Simulation summary

Calculations on one Cl2 molecule in SiO₂ with an amorphous structure (closest guest–host pair Cl···O at 2.79 Å, in one cell's bottleneck, bounded by a ring of 7 Si plus 7 O and centred 2.2 Å from the nearest atom of the glass without the guest) with transition-state theory on r²SCAN+rVV10 (remark: not checked against measurements; a learned potential made the glass; uncertain by an order of magnitude or more; a real film may be far more permeable) yield a log10 of the permeability in mol/(m s Pa) (that cell's, dilute gas, 200 °C) of -32.7, a log10 of the permeability in mol/(m s Pa) (that cell's, dilute gas, 400 °C) of -27.8 and a log10 of the permeability in mol/(m s Pa) (that cell's, dilute gas, 900 °C) of -22.7.